Simulation summary

Formula; Space group; System; Theory; Result
(C₄H₄N₂)(C₂Br₄); P-1; -; r2SCAN+rVV10; calculated minimum vertical gap between the valence and conduction bands 2.77 eV
BaMn3CuAs3; Cmmm; -; r2SCAN; calculated bandgap energy 0.60 eV
Ba2 Bi1 La1 O6; R-3; -; HSE06; net spin moment 0.00 μ_B/atom
Cr1 Ir1 O6 Sb1; P-42₁m; -; r2SCAN; calculated minimum vertical gap between the valence and conduction bands 0.26 eV
NiFeO(PO4); C2/c; double counting: following, kelvin: 600; PBEsol+DMFT at 600 K; DMFT magnetic-ion character of the band-edge states (lesser of the two edge values, 0 if there is no gap or a broad band defines it) 36 %
AcPaO4; Pmmn; -; r2SCAN; atomic volume 14.9 A^3/atom
C3 Nb4; Pm-3m; -; r2SCAN; "calculated density 7.69 g cm⁻³; ΔE vs. competing phases 176 meV atom⁻¹; atomization energy per atom 7.44 eV atom⁻¹; DOS at the Fermi level 0.60 per eV per atom"
Cd1 Gd1 Hg2; Fm-3m; -; r2SCAN; "calculated density 12.01 g cm⁻³; ΔE vs. competing phases -49 meV atom⁻¹; atomization energy per atom 1.93 eV atom⁻¹; DOS at the Fermi level 0.38 per eV per atom"
Al1 Be2 Cu1 Se4; Cmc2₁; -; HSE06; calculated bandgap energy 2.96 eV
B2 Ti1 V2; Cmmm; -; r2SCAN; "calculated density 5.49 g cm⁻³; ΔE vs. competing phases 44 meV atom⁻¹; atomization energy per atom 6.01 eV atom⁻¹; DOS at the Fermi level 0.54 per eV per atom"
Ce3 La1 N1; Pm-3m; -; PBE; enthalpy of formation -0.50 eV atom⁻¹
Co4 Li3 O7; Cm; -; r2SCAN+U; "maximum local magnetic moment 2.54 Bohr magnetons; saturation magnetic polarisation J_s 0.00 T; E(lowest non-FM order) − E(FM) -12 meV per magnetic atom"
O6 Sc3 Y1; P6₃/m; -; PBE; enthalpy of formation -3.51 eV atom⁻¹
Ga1 Pt2 Sb1 Zr2; Pmn2₁; -; HSE06; calculated bandgap energy 1.31 eV
Au2 Hg1 S4; P-1; -; r2SCAN+rVV10; net spin moment 0.00 μ_B/atom
Lu2Rh15In2; R-3m; -; r2SCAN; net spin moment 0.00 μ_B/atom
TaO₂Cl (tantalum dioxide chloride); P2₁/c; -; r2SCAN; "calculated density 5.98 g cm⁻³; ΔE vs. competing phases 59 meV atom⁻¹; atomization energy per atom 6.33 eV atom⁻¹"
Cl5 Eu4 H3; P-42m; -; r2SCAN; "calculated density 5.25 g cm⁻³; ΔE vs. competing phases 65 meV atom⁻¹; atomization energy per atom 3.81 eV atom⁻¹"
Ir1 Mn1; Pnma; -; r2SCAN; "maximum local magnetic moment 3.45 Bohr magnetons; saturation magnetic polarisation J_s 0.00 T; abs(P(E_F)) 0.0 %; E(lowest non-FM order) − E(FM) -294 meV per magnetic atom"
ScAl4CON3; R3m; start: HSE06; G0W0@HSE06; "smallest direct quasiparticle gap from G0W0 on top of HSE06 4.01 eV; difference between the lowest direct and fundamental band gaps (E_dir − E_g) from G₀W₀ on top of HSE06 1.19 eV"
Li4ZnIrO6; C2/m; -; r2SCAN; "maximum local magnetic moment 1.15 Bohr magnetons; saturation magnetic polarisation J_s 0.00 T; E(lowest non-FM order) − E(FM) -25 meV per magnetic atom"
Ag1 Cl3 Co1; R32; -; r2SCAN+rVV10; "maximum local magnetic moment 2.57 Bohr magnetons; saturation magnetic polarisation J_s 0.00 T; E(lowest non-FM order) − E(FM) -23 meV per magnetic atom"
K1 N3 Si2; Pbcn; -; r2SCAN; "calculated density 3.40 g cm⁻³; ΔE vs. competing phases 20 meV atom⁻¹; atomization energy per atom 5.21 eV atom⁻¹"
Nb4 O15 Rb5 V1; Pm; -; r2SCAN+rVV10; atomic volume 15.3 A^3/atom